unpassivated, adsorbate-free p(2x2) Ge(100) with asymmetric surface dimers, reaction Si3H8 → SiH(SiH3)2* + H*, surface cell area 1.28 nm², p = 10 Pa
functional: transition-state theory on rev-vdW-DF2//r2SCAN+rVV10
remark: this method missed its lab check on sticking probabilities; a lower path may exist
log10 of the net rate per site in s⁻¹, ignoring competing reactions (150 °C): 0.0
log10 of the net rate per site in s⁻¹, ignoring competing reactions (250 °C): -0.2
log10 of the net rate per site in s⁻¹, ignoring competing reactions (350 °C): -0.6
log10 of the net rate per site in s⁻¹, ignoring competing reactions (450 °C): -2.0

a-HfO2 with a surface OH coverage of 6.7 per nm², reaction O-[C3H9Si]* + GaMe3 → O-GaMe2* + [C3H9Si]Me (GaMe3 = trimethylgallium) at a full inhibitor layer of (dimethylamino)trimethylsilane (bound by SiMe3(NMe2) + H* → SiC3H9* + C2H7N; 2.5 per nm²), surface cell area 1.19 nm², p = 10 Pa
functional: transition-state theory on optB88-vdW//r2SCAN+rVV10
remark: not checked against measurements; one patch of a glass that a learned potential made; with estimated vibrations
log10 of the net rate per site in s⁻¹, ignoring competing reactions (150 °C): -24.1
log10 of the net rate per site in s⁻¹, ignoring competing reactions (250 °C): -20.1
log10 of the net rate per site in s⁻¹, ignoring competing reactions (350 °C): -17.4

amorphous SiO2 with 4.1 OH per nm², reaction C10H23OSi* + H* → C10H24OSi at a full inhibitor layer of (dimethylamino)dimethyl(octyl)silane (bound by SiMe2(nOct)(NMe2) + H* → SiC10H23* + C2H7N; 2.8 per nm²), 1.45 nm² cell
functional: transition-state theory on optB88-vdW//r2SCAN+rVV10
remark: r2SCAN+rVV10 missed its lab check on layers' densities and losses; a higher saddle may lie on the way; an unconfirmed saddle; one patch of a glass that a learned potential made; the loss may only thin the layer; the slab has a lower form; with estimated vibrations
log10 of the net rate per site in s⁻¹, ignoring competing reactions (150 °C): -17.7
log10 of the net rate per site in s⁻¹, ignoring competing reactions (250 °C): -10.4
log10 of the net rate per site in s⁻¹, ignoring competing reactions (350 °C): -5.5
log10 of the net rate per site in s⁻¹, ignoring competing reactions (450 °C): -2.0

clean W(110), reaction [C2H5O]* + MoF6 → F* + [C2H5O]MoF5 at a full inhibitor layer of ethanol (bound by EtOH → C2H5O* + ½ H2; 6.7 per nm²), surface cell area 1.48 nm², p = 10 Pa
functional: transition-state theory on r2SCAN+rVV10
remark: not checked against measurements; from a constrained structure, not a true saddle; the adsorbed precursor is ionized, so this holds only at about one per cell; the top may be a constrained point on the way into the layer; with estimated vibrations
log10 of the net rate per site in s⁻¹, ignoring competing reactions (250 °C): 0.1
log10 of the net rate per site in s⁻¹, ignoring competing reactions (400 °C): 2.8
log10 of the net rate per site in s⁻¹, ignoring competing reactions (550 °C): 3.7

wurtzite-structure (B4) CoO(0001) with 5.7 bridging OH per nm², standing in for the native oxide of cobalt, reaction Hf(NO3)4 → Hf(NO3)3* + NO3*, surface cell area 1.40 nm², p = 10 Pa
functional: transition-state theory on rev-vdW-DF2//r2SCAN+rVV10
remark: this method missed its lab check on sticking probabilities; a lower path may exist; includes a rearrangement of the surface; the adsorbed molecule has a nearly broken bond; the product can fall back, so it assumes a further step that takes 1 s; this method nearly closes the oxide's gap
log10 of the net rate per site in s⁻¹, ignoring competing reactions (150 °C): 1.5
log10 of the net rate per site in s⁻¹, ignoring competing reactions (250 °C): 2.6
log10 of the net rate per site in s⁻¹, ignoring competing reactions (350 °C): 2.2
log10 of the net rate per site in s⁻¹, ignoring competing reactions (450 °C): 1.9

clean Cu(111), reaction [C2H4S2]H* + HfCl4 → [C2H4S2]HfCl3* + HCl at a full inhibitor layer of 1,2-ethanedithiol (bound by ethanedithiol → C2H5S2* + ½ H2; 6.1 per nm²), surface cell area 1.48 nm², p = 10 Pa
functional: transition-state theory on optB88-vdW//r2SCAN+rVV10
remark: not checked against measurements; an unconfirmed saddle; the separated products may be too high; with estimated vibrations
log10 of the net rate per site in s⁻¹, ignoring competing reactions (150 °C): -0.9
log10 of the net rate per site in s⁻¹, ignoring competing reactions (250 °C): -0.7
log10 of the net rate per site in s⁻¹, ignoring competing reactions (350 °C): -0.6

OH-terminated a-MoO3 (4.1 OH/nm²) as a model for molybdenum native oxide, reaction Ru(EtCp)2 → C14H17Ru* + H* (by C-H scission; Ru(EtCp)2 = bis(ethylcyclopentadienyl)ruthenium) at a full inhibitor layer of bis(dimethylamino)dimethylsilane (bound by SiMe2(NMe2)2 + H* → SiC4H12N* + C2H7N; 2.0 per nm²), less one molecule per cell,, surface cell area 1.46 nm², p = 10 Pa
functional: transition-state theory on HSE06-D3(BJ)//r2SCAN+rVV10
remark: not checked against measurements; from a constrained structure, not a true saddle; one patch of a glass that a learned potential made; the adsorbed precursor is ionized, so this holds only at about one per cell; the product can fall back, so it assumes a further step that takes 1 s; with estimated vibrations
log10 of the net rate per site in s⁻¹, ignoring competing reactions (150 °C): -3.9
log10 of the net rate per site in s⁻¹, ignoring competing reactions (250 °C): -5.8
log10 of the net rate per site in s⁻¹, ignoring competing reactions (350 °C): -7.1

bare TiN(100), reaction [C6H6N]* + LaCp3 → C5H5* + [C6H6N]La(C5H5)2 (LaCp3 = tris(cyclopentadienyl)lanthanum) at a full inhibitor layer of aniline (bound by aniline → C6H6N* + ½ H2; 4.5 per nm²), 1.78 nm² cell, gas at 10 Pa
functional: transition-state theory on r2SCAN+rVV10
remark: not checked against measurements; an inhibitor lifts off the surface, over an unknown barrier; from a constrained structure, not a true saddle; its electronic state is in doubt; the final products' energy is unknown; with estimated vibrations
log10 of the net rate per site in s⁻¹, ignoring competing reactions (150 °C): -27.7
log10 of the net rate per site in s⁻¹, ignoring competing reactions (250 °C): -22.6
log10 of the net rate per site in s⁻¹, ignoring competing reactions (350 °C): -19.2

GaN(0001) with 3/4 ML OH and 1/4 ML H2O on the top-layer Ga atoms, reaction Mo(CO)6 → Mo(CO)5* + CO, surface cell area 1.05 nm², p = 10 Pa
functional: transition-state theory on ωB97M-V//r2SCAN+rVV10
remark: r2SCAN+rVV10 missed its lab check on sticking probabilities; the polar slab has an unscreened field; the slab has a lower form
log10 of the net rate per site in s⁻¹, ignoring competing reactions (150 °C): -11.5
log10 of the net rate per site in s⁻¹, ignoring competing reactions (250 °C): -9.3
log10 of the net rate per site in s⁻¹, ignoring competing reactions (350 °C): -7.8
log10 of the net rate per site in s⁻¹, ignoring competing reactions (450 °C): -6.7

Si0.5Ge0.5(100)-(2×1) with the dangling bond of each dimer atom saturated by one H, reaction MoOCl4 → MoCl4* + O*, surface cell area 1.22 nm², p = 10 Pa
functional: transition-state theory on rev-vdW-DF2//r2SCAN+rVV10
remark: this method missed its lab check on sticking probabilities; a higher saddle may lie on the way; an electron probably moves on adsorption; one random arrangement of the alloy; other bonds change too; the product can fall back, so it assumes a further step that takes 1 s; with estimated vibrations
log10 of the net rate per site in s⁻¹, ignoring competing reactions (150 °C): -2.5
log10 of the net rate per site in s⁻¹, ignoring competing reactions (250 °C): -3.4
log10 of the net rate per site in s⁻¹, ignoring competing reactions (350 °C): -4.8
log10 of the net rate per site in s⁻¹, ignoring competing reactions (450 °C): -5.8

a-Al2O3 with a surface OH coverage of 7.2 per nm², reaction [C6H5N]H* + InCp → [C6H5N]In* + CpH (InCp = (cyclopentadienyl)indium) at a full inhibitor layer of aniline (bound by aniline + OH* → C6H6N* + H2O; 4.5 per nm²), surface cell area 1.11 nm², p = 10 Pa
functional: transition-state theory on r2SCAN+rVV10
remark: not checked against measurements; from a constrained structure, not a true saddle; one patch of a glass that a learned potential made; the final products' energy is unknown; the slab has a lower form; with estimated vibrations
log10 of the net rate per site in s⁻¹, ignoring competing reactions (150 °C): -39.6
log10 of the net rate per site in s⁻¹, ignoring competing reactions (250 °C): -32.0
log10 of the net rate per site in s⁻¹, ignoring competing reactions (350 °C): -26.8

clean Mo(110), reaction MoO2Cl2 → MoOCl2* + O* at a full inhibitor layer of butanethiol (bound by BuSH → C4H9S* + ½ H2; 5.9 per nm²), less one molecule per cell,, surface cell area 1.54 nm², p = 10 Pa
functional: transition-state theory on r2SCAN+rVV10
remark: not checked against measurements; from a constrained structure, not a true saddle; the adsorbed precursor is ionized, so this holds only at about one per cell; the top may be a constrained point on the way into the layer; with estimated vibrations
log10 of the net rate per site in s⁻¹, ignoring competing reactions (250 °C): 4.2
log10 of the net rate per site in s⁻¹, ignoring competing reactions (400 °C): 4.0
log10 of the net rate per site in s⁻¹, ignoring competing reactions (550 °C): 3.4

non-crystalline Si3N4 with 4.3 surface NH2 and 4.3 surface NH per square nanometer, reaction N-H* + Hf(NMe2)4 → N-Hf(NMe2)3* + HNMe2 (Hf(NMe2)4 = tetrakis(dimethylamido)hafnium) at a full inhibitor layer of pinacolborane (bound by HBpin + H* → BC6H12O2* + H2; 1.7 per nm²), surface cell area 1.16 nm², p = 10 Pa
functional: transition-state theory on r2SCAN+rVV10
remark: not checked against measurements; its edge-sharing tetrahedra may be unusually reactive; one patch of a glass that a learned potential made; the slab has a lower form; with estimated vibrations
log10 of the net rate per site in s⁻¹, ignoring competing reactions (150 °C): -14.6
log10 of the net rate per site in s⁻¹, ignoring competing reactions (250 °C): -13.4
log10 of the net rate per site in s⁻¹, ignoring competing reactions (350 °C): -12.6

Si(110), with one H on each top Si atom, reaction Si-H* + MoO2Cl2 → Si-MoO2Cl* + HCl, 1.25 nm² cell, gas at 10 Pa
functional: transition-state theory on r2SCAN+rVV10
remark: this method missed its lab check on sticking probabilities; a higher saddle may lie on the way; a spin crossing wasn't calculated; an unconfirmed saddle; from a constrained structure, not a true saddle; the product isn't quite the equation's
log10 of the net rate per site in s⁻¹, ignoring competing reactions (150 °C): -16.4
log10 of the net rate per site in s⁻¹, ignoring competing reactions (250 °C): -13.3
log10 of the net rate per site in s⁻¹, ignoring competing reactions (350 °C): -11.1
log10 of the net rate per site in s⁻¹, ignoring competing reactions (450 °C): -9.5

amorphous WO3 with 4.1 OH per nm² (a model of tungsten's native oxide), reaction Ru(tmm)(CO)3 → Ru(tmm)(CO)2* + CO (Ru(tmm)(CO)3 = tricarbonyl(trimethylenemethane)ruthenium) at a full inhibitor layer of 3-hexyne (bound by hexyne + H* → C6H11*; 2.7 per nm²), 1.46 nm² cell, gas at 10 Pa
functional: transition-state theory on rev-vdW-DF2//r2SCAN+rVV10
remark: not checked against measurements; from a constrained structure, not a true saddle; one patch of a glass that a learned potential made; with estimated vibrations
log10 of the net rate per site in s⁻¹, ignoring competing reactions (150 °C): -22.4
log10 of the net rate per site in s⁻¹, ignoring competing reactions (250 °C): -18.3
log10 of the net rate per site in s⁻¹, ignoring competing reactions (350 °C): -15.4

clean Ta(110), reaction HfCl4 → HfCl3* + Cl* at a full inhibitor layer of aniline (bound by aniline → C6H6N* + ½ H2; 2.4 per nm²), less one molecule per cell,, surface cell area 1.23 nm², p = 10 Pa
functional: transition-state theory on r2SCAN+rVV10
remark: not checked against measurements; the product can fall back, so it assumes a further step that takes 1 s; with estimated vibrations
log10 of the net rate per site in s⁻¹, ignoring competing reactions (150 °C): -5.4
log10 of the net rate per site in s⁻¹, ignoring competing reactions (250 °C): -4.2
log10 of the net rate per site in s⁻¹, ignoring competing reactions (350 °C): -3.4